DFT results

Calculations on one oxygen atom introduced into the amorphous Ni₅₀Zr₅₀ structure (mean over cells, at the highest saddle of the easiest endless path) with r2SCAN meta-GGA (remark: a learned potential made the glass) yield a dNN of O of 1.94 Å and a nearest-neighbour count of O of 4.3.